rearranged model of F-containing a-HfO₂ with HF adsorbed at an areal density of 0.8 nm⁻², reaction HF(g) → HF(surface, split or whole), 1.20 nm² supercell
functional: rev-vdW-DF2//r2SCAN+rVV10
remark: not checked against measurements; one patch of a glass that a learned potential made
ΔE_r averaged over coverage from 0 to this value: -1.10 eV

polar orthorhombic (Pca2_1) Hf₀.₅Zr₀.₅O₂, Al on 6.25% of cation sites, compensating O vacancies on 1.56% of O sites, uncompensated O vacancies on 3.12% of O sites, unstressed, a single quasi-random Hf₁₅Zr₁₅Al₂O₆₁ supercell, uniform P reversal in which polar and spacer layers trade places
functional: r2SCAN+rVV10
remark: not checked against measurements; an electronic state is unsure
E_reversed − E_initial (dopants fixed in place): 51.7 meV per formula unit
spontaneous polarization P_s (half the switched charge along c): 45.3 μC/cm²

O vacancy near an interface of the Hf₀.₅Zr₀.₅O₂/SiO₂/Si(001) stack, 0.1 Å into the amorphous Hf0.5Zr0.5O2 from interface 3, the second interface of SiO2 with Hf0.5Zr0.5O2, at a site bonded to 1 Si + 1 Zr
functional: HSE06
remark: one site in one model; this method missed its lab check
isotropic part of the 29Si hyperfine tensor at the atom with the largest spin, charge state +1: -1215.5 MHz

α-cristobalite SiO₂(101) surface with a single-silanol density of 4.9 nm⁻², reaction O-HfI3* + H2S → O-HfI2(SH)* + HI (co-reactant's ligand exchange; following O-H* + HfI4 → O-HfI3* + HI; the grafted Hf is bonded to one O and one OH of the surface), 1.63 nm² supercell
functional: transition-state theory on RPBE//r2SCAN+rVV10
remark: r2SCAN+rVV10 missed its lab check on barriers; the products lie above the transition state
base-10 logarithm of the per-site rate (s⁻¹, per free site) of barrier crossing from the gas at 1 Torr and 100 °C: -9.7
base-10 logarithm of the per-site rate (s⁻¹, per free site) of barrier crossing from the gas at 1 Torr and 200 °C: -7.4
base-10 logarithm of the per-site rate (s⁻¹, per free site) of barrier crossing from the gas at 1 Torr and 300 °C: -5.9
base-10 logarithm of the per-site rate (s⁻¹, per free site) of barrier crossing from the gas at 1 Torr and 400 °C: -4.8
log10 of the rate constant in s⁻¹ from the adsorbed state at 100 °C: -1.4
log10 of the rate constant in s⁻¹ from the adsorbed state at 200 °C: 1.3

short-circuited MoN(0001)/ZrO₂(001)/MoN(0001) capacitor with a polar Pca2_1 film and N-terminated electrodes, 8 cation layers thick, NiAs-type MoN strained to match the film, abrupt interfaces, single domain, polarization referenced to cubic fluorite
functional: RPBE on r2SCAN+rVV10 geometries
remark: not checked against measurements; the electrode is strained by up to 7.6%; an electrode reconstructed
E_z in the film (+z along the out-of-plane polarization): 7.8 MV/cm

V (Im-3m), H migration by the interstitial mechanism, no tunneling
functional: PBEsol + harmonic transition-state theory on rescaled r2SCAN geometries and vibrations
remark: the same calculation in r2SCAN missed its lab check on activation energies; run without spin, though r2SCAN would give the crystal moments; rough, as the barrier is comparable to kT
log10 of the diffusion coefficient in m²/s at 100 °C: -7.8
log10 of the diffusion coefficient in m²/s at 400 °C: -7.3
log10 of the diffusion coefficient in m²/s at 800 °C: -7.1
diffusion activation energy Q (from the slope of the Arrhenius plot at 400 °C): 0.08 eV
log10 of the diffusion pre-exponential factor D_0 (m²/s) at 400 °C: -6.7

dissociation of adsorbed CHCO into adsorbed CHC and O on Ru(101̄5)
functional: r2SCAN+rVV10//rev-vdW-DF2
remark: not checked against measurements
ΔE_rxn (species adsorbed separately): -1.32 eV

a-Si₃N₄ surface bearing 4.3 NH₂ groups and 4.3 NH groups per nm², reaction N-H* + RuCpEt(CO)2 → N-RuEt(CO)2* + CpH (RuCpEt(CO)2 = dicarbonyl(cyclopentadienyl)(ethyl)ruthenium) at a full inhibitor layer of acetylacetone (enol) (bound by Hacac + NH2* → C5H7O2* + NH3; 3.4 per nm²), less one molecule per cell,, 1.16 nm² supercell, gas pressure 10 Pa
functional: transition-state theory on ωB97M-V//r2SCAN+rVV10
remark: not checked against measurements; its edge-sharing tetrahedra may be unusually reactive; one patch of a glass that a learned potential made; the separated products may be too high; the slab has a lower form; with estimated vibrations
decadic logarithm of the rate constant for release of the gaseous product from the surface in s⁻¹ at 250 °C: 12.5

the aqueous cleavage of the Si-Si bond of Si(SiH3)2F-SiH3 (a cluster model of silicon) by OH⁻, 3 further explicit waters, etchant at 1 mol/L, associative path
functional: B3LYP-D4/C-PCM
remark: this method missed its lab check; rough, as its top isn't a saddle
ΔG at 25 °C from the lower to the upper of the two points defining the ωB97M-V barrier: 32.8 kJ/mol

4H-carborundum, La_{C}, 4H polytype, off-center La on the hexagonal C site, charge state -1, free-carrier scattering neglected, directionally averaged
functional: PBEsol (partly with r2SCAN force constants) + T-matrix and Boltzmann transport
remark: the same calculation in r2SCAN missed its lab check on dopants that give free carriers; the defect's scattering is probably a little low; from a small supercell, whose images affect the defect strongly
defect density required to reduce the lattice thermal conductivity by 10% at 300 K: 9.1e+17 per cm³
defect density required to reduce the lattice thermal conductivity by 50% at 300 K: 1.9e+19 per cm³

a-Al₂O₃ (7.2 OH/nm²), reaction Hacac → acac* + H* (by O-H scission; Hacac = acetylacetone (enol)), surface cell area 1.11 nm²
functional: rev-vdW-DF2//r2SCAN+rVV10
remark: not checked against measurements; one patch of a glass that a learned potential made; the slab has a lower form
energy change from isolated reactants to adsorbed products, surface annealed: -0.99 eV

dissociation of adsorbed CH₃CH(CH₃)NH into CH₃CH(CH₃)N* and H* on Si-terminated NiSi₂(111)
functional: optB88-vdW//rev-vdW-DF2
remark: the same calculation in rev-vdW-DF2 missed its lab check
activation energy from the adsorbed reactant: 1.70 eV